Sr₈Hf₇VN₁₆ (strontium hafnium vanadium nitride) (space group C2/m, no. 12), (121̄)-oriented surface by DFT-PBEsol (remark: perhaps lowered by a distortion) -> γ_surf 0.72 J m⁻²
intermetallic Zr₃Pd₄ (space group R3̄, no. 148), (011̄2)-oriented surface by DFT-r2SCAN -> γ_surf 1.76 J m⁻²
LaGaTe₂ (lanthanum gallium telluride) (space group Pmc2₁, no. 26), (011)-oriented surface by DFT-r2SCAN (remark: perhaps lowered by a distortion) -> γ_surf 0.44 J m⁻²
V₅AlC₂ (vanadium aluminum carbide) (space group Immm, no. 71), (001)-oriented surface by DFT-r2SCAN -> γ_surf 2.35 J m⁻²
intermetallic Au₇Hg (space group Fm3̄m, no. 225), (111)-oriented surface by DFT-PBEsol -> γ_surf 0.88 J m⁻²
BaMgTe₂ (barium magnesium telluride) (space group Pnma, no. 62), (101)-oriented surface by DFT-r2SCAN (remark: perhaps lowered by a distortion) -> γ_surf 0.39 J m⁻²
ordered CdTe₀.₂S₀.₈ (space group I4̄m2, no. 119), (101)-oriented surface by DFT-r2SCAN (remark: may be polar) -> γ_surf 0.46 J m⁻²
CdTi₄N₃ (cadmium titanium nitride) (space group P6₃/mmc, no. 194), (0001)-oriented surface by DFT-r2SCAN -> γ_surf 1.61 J m⁻²
Pd4SiSb (space group Pnma), (102) surface by DFT-r2SCAN -> γ_surf 1.13 J m⁻²
In7RhSe20 (space group P1), (010) surface by r2SCAN+rVV10 -> γ_surf 0.17 J m⁻²
intermetallic Er₂RhGa₃ (space group Cm, no. 8), (001)-oriented surface by r2SCAN+rVV10 -> γ_surf 1.48 J m⁻²
ordered Hf₀.₂₅Ti₀.₇₅ (space group P6₃/mmc, no. 194), (202̄1)-oriented surface by DFT-r2SCAN -> γ_surf 2.07 J m⁻²
InSnSe (indium tin selenide) (space group R3̄m, no. 166), (0001)-oriented surface by r2SCAN+rVV10 -> γ_surf 0.13 J m⁻²
tristrontium aluminate (space group R3̄, no. 148), (101̄1)-oriented surface by r2SCAN+rVV10 -> γ_surf 1.24 J m⁻²
Bi16AuSc15S48 (space group R3), (10-11) surface by DFT-r2SCAN -> γ_surf 0.56 J m⁻²
intermetallic Ni₂Be (space group I4/mmm, no. 139), (102)-oriented surface by DFT-r2SCAN -> γ_surf 2.55 J m⁻²